{"compound": "SiHF adsorbed on the Co/Si termination of CoSi(100)", "method": "RPBE//rev-vdW-DF2", "remark": "the same calculation in rev-vdW-DF2 missed its lab check", "formation energy relative to HF(g), SiH₄(g) and H₂(g) [eV]": -1.34}